First-principles data

[r²SCAN] Pd8Au2Te(110) surface (#12), slab thickness = 7.8 Å: E_vac − EF = 4.83 eV
[GGA-PBEsol] Ti4CuGa5(110) surface (#83), slab thickness = 13.1 Å: E_vac − EF = 3.73 eV
[TM] HfPd3, (0001) film, about 12 Å thick, with Pt for the outermost Pd: E_vac − EF = 5.22 eV
[r²SCAN] InBi, (010) film, about 8 Å thick (on the ordered crystal's own axes), with Al for the outermost In: E_vac − EF = 4.19 eV
[BEEF-vdW] Ti3Cu2Al4(001) surface (#12), slab thickness = 6.8 Å: E_vac − EF = 4.43 eV
[v2-sregTM] MgZrCo2(110) surface (#225), slab thickness = 8.6 Å: E_vac − EF = 4.17 eV
[HSE] HgSnBi2(11-20) surface (#166), slab thickness = 6.6 Å (remark: doubtful): E_vac − EF = 3.96 eV
[r²SCAN] Cu2TiTe3, Te-site I (I_{Te}) (next to 3 Cu and 2 Ti) in a sheet, 8.33% I doping (remark: doubtful): E_vac − EF = 4.20 eV
[r²SCAN+D3(BJ)] CdSnSeTe (#160), 2D slab, 3-layer slab (remark: doubtful): E_vac − EF = 4.46 eV
[GGA-PBEsol] Zr3NbC2N2(11-20) surface (#166), slab thickness = 8.1 Å: E_vac − EF = 3.07 eV
[GGA-PBEsol] Y2Pd2Ga (P4/mbm), (100) surface, 11.2 Å film: E_vac − EF = 3.20 eV
[r²SCAN] ytterbium nickel borocarbide (YbNi2B2C) (#139), (100) facet, slab thickness = 3.5 Å: E_vac − EF = 4.00 eV